First-principles data

Task: estimate the HSE12s result for HfPdCuSi2 (I-4m2, tetragonal).
Answer: mean density of states in a window of roughly ±0.2 eV centred on EF 0.203 states/eV per atom

Q: What does r²SCAN give for the (100) ordered Hf0.8Zr0.2C surface (I4/m, tetragonal) (14.6 Å thick)?
A: The mean density of states in a window of roughly ±0.2 eV centred on EF is 0.100 states/eV per atom.